First-principles data

tetragonal CuLi5O2S (P4/mmm, No. 123), neutral Li-on-Cu antisite, 36-atom simulation cell, with respect to the elemental phases
functional: PET-OMat-S+D3(BJ) (machine-learned potential)
ΔEf: -1.80 eV

B2 PtAl
functional: MACE-MPA-0 (machine-learned potential)
atomic volume: 14.6 Å³/atom

rock-salt LiCl (Fm-3m), (110) surface, 9.0 Å film
functional: rSCAN
ionization potential (IP): 6.98 eV

cubic SrF2, (110) slab, 12.0 Å slab
functional: MS2
remark: doubtful: it includes the strain energy of another functional's geometry
surface energy γ: 0.59 J/m2
measured: SrF2 (fluorite, Fm-3m): surface energy 0.26 J/m² (controlled cleavage)

rutile GeO2 (P42/mnm, No. 136), (100) slab, 8.9 Å slab
functional: PBE+D3
ionization potential (IP): 8.41 eV

cristobalite-type BPO4, Zn dopant on a B site, 20% Zn substitution
functional: revPBE
total spin moment per cell: 0.999 μ_B
highest spin magnetic moment among all atomic sites: 0.102 μ_B

trigonal Al3CuCo (P3m1, No. 156), (11-20) slab, 4.0 Å slab
functional: EAM (force field)
surface energy γ: 1.17 J/m2

hexagonal BN (P-6m2, No. 187), 2D sheet, 5-layer slab
functional: DFT-LDA
ionization potential (IP): 6.03 eV

Al3As2Sb (I-4m2), (100) surface, 8.3 Å film
functional: hybrid DFT (HSE06)
ionization potential (IP): 5.44 eV

GaAlP2 (P3m1), (11-20) surface, 5.8 Å film
functional: revPBE+D3(BJ)
remark: doubtful: it includes the strain energy of another functional's geometry
surface energy γ: 1.16 J/m2

orthorhombic ordered Hf0.5Ti0.5Si (Pmn21, No. 31)
functional: vdW-DF-cx
electronic density of states near the Fermi level (within about 0.2 eV): 0.264 states/eV per atom

orthorhombic Ga2AlN3 (Imm2, No. 44)
functional: DFT (r2SCAN)
ΔHf: -0.97 eV per atom

trigonal MgGeN2 (P3m1, No. 156), neutral Mg vacancy defect, (0001) biaxial strain ε = -2.25% (indexed on the ordered crystal's axes), 36 atoms per cell
functional: DFT (PBEsol)
total spin moment per cell: 2 μ_B
highest spin magnetic moment among all atomic sites: 0.388 μ_B

rhombohedral Ga2NiO4 (R3m, No. 160), Fe dopant on a Ni site (4-fold site), 1 of 4 replaced
functional: DFT (PBE)
a: 5.962 angstrom
lattice constant c: 14.55 angstrom
avg. dopant–NN distance (4 neighbors): 1.950 angstrom
volumetric strain based on volume per atom: 0.541 %

orthorhombic MoWS2O2 (Cmmm, No. 65)
functional: PET-MAD-S 1.6 (machine-learned potential)
atomic volume: 14.4 Å³/atom

SnSi5 (P3m1), (11-20) surface, 7.9 Å film, hydrogen-capped
functional: DFT (PBE)
calculated smallest valence-to-conduction band gap at the same k-point: 1.183 eV